formula  symmetry  functional  result
NdCo9Si2  I4_1/amd, No. 141  r2SCAN  5d orbital population per Nd atom (occupied states) 2.5; Nd 5d-band center vs. E$_F$ (occupied states) -2.73 eV; 3d orbital population per Co atom (occupied states) 7.8; Co 3d-band center vs. E$_F$ (occupied states) -2.53 eV; 3p orbital population per Si atom (occupied states) 3.2; Si 3p-band center vs. E$_F$ (occupied states) -4.71 eV
intermetallic RhZn$_5$  P-62m  r2SCAN  4d orbital population per Rh atom (occupied states) 8.9; Rh 4d-band center vs. E$_F$ (occupied states) -2.34 eV; 3d orbital population per Zn atom (occupied states) 10; Zn 3d-band center vs. E$_F$ (occupied states) -7.71 eV